First-principles data

Within DD-PBE0 on HSE06 geometries, a Li_Mg center in MgO (charge 0, spin 1/2, about C4v symmetry, nucleus: Li with 6 O at 1.97 to 2.30 Å, part of the defect, 2.3 Å from the atom with the most spin) (remark: HSE06, which gave the structure, may spread the hole too far) is found to have an a_iso(⁷Li) of -5.94 MHz, a lithium-7 axial hyperfine parameter (A∥ − a_iso)/2 of 2.28 MHz, a ⁷Li quadrupole coupling constant (QCC) of -0.06 MHz and a net unpaired spin inside the atomic Voronoi polyhedron of 0.000 electrons.
Zn on Ga's site next to interstitial Li in β-Ga2O3 (C2/m) (charge +1, spin 1/2, on the Ga site with 4 O at a mean 1.84 Å, about C1 symmetry, nucleus: Li with 4 O at 1.74 to 2.12 Å, 1 Ga at 2.27 Å and 1 Zn at 2.27 Å, part of the defect, 3.55 Å from the atom with the most spin) was studied in PBEsol on HSE06 geometries, where its a_iso(⁷Li) equals -0.19 MHz, its lithium-7 axial hyperfine parameter (A∥ − a_iso)/2 equals 0.38 MHz, its ⁷Li quadrupole coupling constant (QCC) equals -0.30 MHz and its net unpaired spin inside the atomic Voronoi polyhedron equals 0.000 electrons.
Within r2SCAN on HSE06 geometries, Zr on Si's site next to interstitial Li in α-quartz SiO2 (P3221) (charge 0, spin 1/2, about C2 symmetry, nucleus: Li with 4 O at 1.82 to 2.00 Å and 1 Si at 2.59 Å, part of the defect, 2.91 Å from the atom with the most spin) is found to have an a_iso(⁷Li) of 10.5 MHz, a lithium-7 axial hyperfine parameter (A∥ − a_iso)/2 of 0.76 MHz, a ⁷Li quadrupole coupling constant (QCC) of -0.16 MHz and a net unpaired spin inside the atomic Voronoi polyhedron of 0.007 electrons.
Within r2SCAN on HSE06 geometries, the (Li_Al–V_N) defect complex in AlN (charge -2, spin 1/2, about Cs symmetry, nucleus: Li with 3 N at 1.98 to 2.02 Å, part of the defect, 3.14 Å from the atom with the most spin) is found to have an a_iso(⁷Li) of -2.22 MHz, a lithium-7 axial hyperfine parameter (A∥ − a_iso)/2 of 0.61 MHz, a ⁷Li quadrupole coupling constant (QCC) of -0.29 MHz and a net unpaired spin inside the atomic Voronoi polyhedron of 0.015 electrons.
Within PBEsol on HSE06 geometries, Li on Ga's site next to Mn on Ga's site in wurtzite GaN (P63mc) (charge +1, spin 1/2, about Cs symmetry, nucleus: Li with 3 N at 1.93 to 2.11 Å, part of the defect, 3.01 Å from the atom with the most spin) (remark: the ground state is unsure; may not be the lowest state of this charge; may be spin-contaminated) is found to have an a_iso(⁷Li) of 5.86 MHz, a lithium-7 axial hyperfine parameter (A∥ − a_iso)/2 of -1.95 MHz, a ⁷Li quadrupole coupling constant (QCC) of 0.30 MHz and a net unpaired spin inside the atomic Voronoi polyhedron of -0.014 electrons.
Lu on Hf's site next to interstitial Li in monoclinic HfO2 (P21/c) (charge +1, spin 1/2, about C1 symmetry, nucleus: Li with 5 O at 1.80 to 2.31 Å, 2 Hf at 2.48 to 2.75 Å and 1 Lu at 2.60 Å, part of the defect, 3.43 Å from the atom with the most spin) was studied in r2SCAN on HSE06 geometries, where its a_iso(⁷Li) equals -0.61 MHz, its lithium-7 axial hyperfine parameter (A∥ − a_iso)/2 equals 0.50 MHz, its ⁷Li quadrupole coupling constant (QCC) equals 0.28 MHz and its net unpaired spin inside the atomic Voronoi polyhedron equals 0.000 electrons.